Crystal  Symmetry  System  Functional  Remark  Result  expt.
SrMgCu2Zn2  P-3m1  -  SevenNet-0 (machine-learned potential)  -  volume 20.1 Å³ per atom  -
Fe₃CoNi  -  (11-20) slab, thickness: approx. 7 Å  WC  not the ground state  density of states within about 0.2 eV of the Fermi level 1.020 states/eV per atom; spin polarisation near the Fermi level -62.26 %; largest spin moment on one atom 3.035 μB  -
Sr₄Cu₃Pd  Pm  -  PET-MAD-S 1.6 (machine-learned potential)  -  shear modulus (Hill average) 16.04 GPa; Young's modulus (Hill average) 40.57 GPa; highest zone-centre vibration of the computed cell 186.0 cm⁻¹; energy of mixing from SrCu and SrPd in the R-3m structure -35.98 meV/atom; Poisson's ratio (Hill average) 0.265; longitudinal speed of sound in a polycrystal 3.440 km/s  -
Ga₈N₇P  Cm  neutral nitrogen monovacancy (site 3 of 5), 32-atom supercell, referenced to the pure elements  r2SCAN meta-GGA  -  defect formation energy 3.41 eV  -
Heusler TaCo₂Al  -  -  r2SCAN+SOC  -  net moment 0.50 μB per atom  saturation moment per atom 0.375 μB (L2_1)
PdAuSn₄  P4/mmm  -  DFT-LDA  -  density of states within about 0.4 eV of the Fermi level 0.448 states/eV per atom  -
ZrNb2N  P4/nmm  -  r2SCAN+D3(BJ)-ATM  -  volume 15.3 Å³ per atom  -
PtNi₃Si₄  P2₁/m  (010) facet, 8.5 Å thick film  HSE06 hybrid DFT  doubtful: it includes the strain energy of another functional's geometry  surface energy 1.83 J/m²  -
Fe₄Al₃Si  P4/mmm  germanium atom occupying an aluminum lattice site (14-fold site), 1 out of 12  DFT (PBEsol)  -  substitution energy 0.25 eV  -
Pd₂CuIn₄  R-3m  (10-11) facet, 10.9 Å thick film  HSEsol  -  density of states within about 0.2 eV of the Fermi level 0.323 states/eV per atom  -
La₂Pd₂O₅  P4₂/m  silver atom occupying a palladium lattice site, 1 out of 8  HSE06 hybrid DFT  -  theoretical widest gap near the Fermi level 1.756 eV; theoretical gap between filled and empty levels 1.756 eV; net spin moment of the cell 1 μB; largest spin moment on one atom 0.409 μB  -
Cd2Zn2S3Se  Fmm2  Cl substituting for S (site 2 of 2), 1 in 12  DFT-LDA  doubtful: it includes the strain energy of another functional's geometry  substitution energy 0.89 eV  -